Computed values

Crystal & Space group & Case & Method & Remark & Result \\
\hline
slab model of the antipolar orthorhombic Pbca ZrO2 (010) surface (free-standing, 6 cation layers) & - & planes indexed in a 10.1 × 5.3 × 5.1 Å lattice, strained by +1.5% along both in-plane axes, bare surfaces & one-shot HSE06 on r2SCAN+rVV10 orbitals and geometries & not checked against measurements; the k-mesh can miss a band edge & average ionization potential of the two surfaces 8.88 eV; E_vac − E_CBM averaged over both faces 4.02 eV; theoretical band gap (counting any surface states) 4.86 eV \\
(001) face of bare monoclinic HfO2 & - & ordered monolayer of the thiol C10H5F17S (R-SH → RS* + H*, R = 1H,1H,2H,2H-perfluorodecyl, H* on a surface anion), grafting density 3.79 molecules/nm², 1 per simulation cell & rev-vdW-DF2 & not checked against measurements & per-molecule reaction energy ΔE_r (from the uncoated surface and gaseous reactant, ΔE_r < 0 favorable) -2.18 eV; monolayer formation energy per unit area from the uncoated surface and the gas (negative if favourable) -8.3 eV/nm² \\
Si(001)-(2×1):H with non-rebonded SB steps & - & reaction SiH3(g) + H* → SiH4(g) (abstraction by a radical) at a surface Si atom at a step's edge, periodic surface cell, 4.73 nm² & transition-state theory on RPBE//r2SCAN+rVV10 & r2SCAN+rVV10 missed its lab check on barriers; a barrierless path may exist & log10 of the gas-surface reaction rate in s⁻¹ per free site at a reactant gas pressure of 1 Torr and 400 °C 1.7; log10 of the gas-surface reaction rate in s⁻¹ per free site at a reactant gas pressure of 1 Torr and 600 °C 2.2; log10 of the gas-surface reaction rate in s⁻¹ per free site at a reactant gas pressure of 1 Torr and 800 °C 2.6; log10 of the gas-surface reaction rate in s⁻¹ per free site at a reactant gas pressure of 1 Torr and 1000 °C 2.9 \\
LuIrSi & Pnma, No. 62 & crystal structure from r2SCAN, cell edges b, a, c in order of increasing length & PBEsol + Boltzmann transport with a constant mean free path & the same calculation in r2SCAN missed its lab check; the mean Hall coefficient's sign depends on the scattering that is assumed & low-field Hall coefficient R_0 for H ∥ a at T = 295 K 3.49 ×10⁻¹⁰ m³/C; ordinary R_H (B ∥ b, B → 0, 295 K) 1.41 ×10⁻¹⁰ m³/C; low-field ordinary Hall coeff. (295 K, B ∥ c, n-type negative) -8.51 ×10⁻¹⁰ m³/C; ordinary Hall coefficient R_0 in the weak-field limit at 295 K, averaged over directions (negative for electron-like carriers) -1.21 ×10⁻¹⁰ m³/C \\
amorphous In-Ga-Zn oxide (In:Ga:Zn = 2:2:1) & - & Ga atom (neighbours O at 1.82, 1.83, 1.85 and 1.96 Å; nearest metal Zn at 2.89 Å; 2.39 Å from the defect) at interstitial H (charge +1; as a hydroxyl; nearest metals Ga at 2.4 Å, Ga at 2.4 Å, In at 2.9 Å, In at 3.1 Å and Ga at 3.1 Å) & LAK on r2SCAN geometries & such values missed their lab check; a learned potential made the glass & ⁷¹Ga C_Q 26.5 MHz; η (EFG) 0.34 \\
midway position of the rigid shift by 1/6[11-2] across (111) in a random face-centred cubic Ag0.75Mg0.25 alloy & - & no segregation & r2SCAN & not checked against measurements & GSF energy 90.3 mJ/m² \\
the gas-phase ion-pair formation e⁻ + GaCl(NH3) → GaCl⁻ + NH3⁺ + e⁻ & - & - & B2GP-PLYP-D3(BJ)//ωB97X-D3(BJ) & not checked against measurements & thermochemical reaction threshold ΔE(0 K) 10.27 eV \\
aqueous-phase Si–O bond scission in the SiO2 cluster model Si(OH)3-OSiH3 by HF in the presence of HCl & - & extra explicit H2O: 3, etchant: 1 mol/L, preassociated, mechanism: associative & PBE0-D3(BJ)/SMD//B3LYP-D4 & this method missed its lab check; the change with temperature is unreliable & per-bond log10 TST rate (rate in s⁻¹) for 1 M preassociated etchant at T = 80 °C 2.3 \\
PH3(ads) on RhAl(110) with Al/Rh termination & - & - & optB88-vdW//rev-vdW-DF2 & the same calculation in rev-vdW-DF2 missed its lab check & adsorption energy ΔE_ads (exothermic negative) -1.53 eV \\
CCHCHCC(C)O/Ir(111) adsorption system & - & - & r2SCAN+rVV10//rev-vdW-DF2 & the same calculation in rev-vdW-DF2 missed its lab check & E_form (ref. CH4(g), H2O(g), H2(g)) 7.82 eV \\
tetragonal (P42/nmc) phase of ZrO2 doped with Y on 6.25% of cation sites, with 1.56% of the O sites vacant for charge compensation & - & epitaxially strained to the (111) plane of the polar phase at -1% biaxial strain, in its own lowest-energy orientation, single Zr30Y2O63 SQS & LDA & not checked against measurements & mean electronic dielectric constant 5.51 \\
wurtzite-structure AlN containing 16.7 at.% magnesium and 16.7 at.% silicon relative to total cations & - & no applied stress, one quasirandom Al32Mg8Si8N48 supercell, single-domain homogeneous reversal by way of the h-BN-type structure & HSE06 on r2SCAN+rVV10 geometries & not checked against measurements & ferroelectric switching barrier 242.0 meV per formula unit \\
pristine W(110) & - & reaction Ru(tmm)(CO)3 → Ru(tmm)(CO)2* + CO* (Ru(tmm)(CO)3 = tricarbonyl(trimethylenemethane)ruthenium) at a full inhibitor layer of butanethiol (bound by BuSH → C4H9* + S* + ½ H2; 2.7 per nm²), supercell area 1.48 nm², p_gas = 10 Pa & transition-state theory on r2SCAN+rVV10 & not checked against measurements; the inhibitors move aside, over an unknown barrier; with estimated vibrations & Arrhenius activation energy of the reaction from the adsorbed state at 250 °C 0.37 eV; log10 of the pre-exponential factor for the reaction from the adsorbed state in s⁻¹ at 250 °C 10.4; log10 of the forward rate constant from the adsorbed state (s⁻¹) at 250 °C 6.8; log10(k_rev/s⁻¹) at 250 °C 3.5; log10 of the gross forward rate per site in s⁻¹ at 250 °C, not corrected for the reverse reaction -1.9 \\
Si-doped m-ZrO2 (space group P21/c), 6.25 cat.% Si, with uncompensated O vacancies at 1.56% of O sites & - & relaxed lattice parameters and positions (zero stress), one Zr30Si2O63 SQS, no configurational averaging & r2SCAN+rVV10 & - & lattice parameter β of the monoclinic cell 100.1 degrees; volume/cation 34.99 Å^3 \\
the gas-phase dissociative ionization e⁻ + GaCl2(OMe) → GaCl2 + OCH3⁺ (rearranged) + 2 e⁻ & - & - & CCSD(T)//ωB97X-D3(BJ) & not checked against measurements & thermochemical reaction threshold ΔE(0 K) 10.95 eV \\
copper & Fm-3m, No. 225 & pair of substitutional Al and Mn atoms on the Cu sublattice, 108-site supercell, pair separation 3.56 Å, lattice-site separation 3.57 Å, 4 common host neighbors & r2SCAN & - & change in total relaxation volume on association of the two defects -0.1 Å^3; greatest distance moved by a host atom 0.04 Å; Al Bader charge 1.76 e; closest Al-Cu contact 2.54 Å; displacement of Al from the ideal lattice site 0.01 Å; Mn Bader charge 0.73 e \\